We ran one-shot HSE06 on r2SCAN+rVV10 orbitals and geometries on a freestanding (100)-oriented Hf0.5Zr0.5O2 thin film 6 cation layers thick, cut from the ferroelectric orthorhombic Pca2_1 phase (polar axis c, Hf and Zr in alternate planes, in-plane lattice relaxed, with areas as cut, bare, faces named by its polarization as cut) (remark: not checked against measurements; the film left that phase as it relaxed, and what it became depends on the search) and found that its slab energy in excess of the bulk crystal divided by the total area of both surfaces is 0.864 J m⁻² and its total energy relative to the bulk m-phase (P21/c) is 295.3 meV per cation.